With HSE06+D3, we obtain for a sheet of Mg2BrI3 in Pm (2 layers) a calculated min. direct gap of 4.627 eV and a hole conductivity effective mass (directional harmonic mean) of 0.493 m_0.

Calculations on a (11-20) slab of Hg2Zn3Te5 in R3m (film thickness 8.8 Å) with HSE06 yield a calculated min. direct gap of 1.918 eV.

Calculations on Al2Te5 in C2/m with HSE06+D3 yield a calculated min. direct gap of 1.919 eV.

With HSE06, we obtain for a (11-20) slab of Pb4SnSSe4 in R3m (film thickness 6.4 Å) a calculated min. direct gap of 1.138 eV.

Calculations on SiGeO4 in Cmmm with PBEsol yield a calculated min. direct gap of 3.040 eV.

With HSE06, we obtain for a (001) slab of BiGaO3 in P21/c (film thickness 7.5 Å) a calculated min. direct gap of 4.412 eV.

With HSE06, we obtain for Na2CrO4 in I-42m a calculated min. direct gap of 4.674 eV.

With sX-LDA, we obtain for a (100) slab of Be2HgZn3S6 in C2 (film thickness 11.1 Å) a calculated min. direct gap of 2.985 eV.

Calculations on Sr2VN3 in C2/c with PBEsol yield a calculated min. direct gap of 1.643 eV.

With HSE06, we obtain for In3GaAl2N6 in C2 a calculated min. direct gap of 2.192 eV.

With HSE06+D3(BJ), we obtain for a two-dimensional (2D) nanosheet of HfSeTe in P21/m (1-layer-thick film) a calculated min. direct gap of 0.706 eV.

Calculations on the (100) surface of LaTiAlGe2 in I-4m2 (4.1 Å film) with HSE06 yield a calculated min. direct gap of 0.435 eV.